DFT results

- cyclo[CH(O)CHCHCHCH] adsorbed on Mo(110): rev-vdW-DF2 d_min(O–Mo), adsorbate O to surface Mo 2.11 Å, d_min(C–Mo), adsorbate C to surface Mo 2.15 Å, intra-adsorbate O–C bond length 1.46 Å, longest C-C bond length in the adsorbate 1.54 Å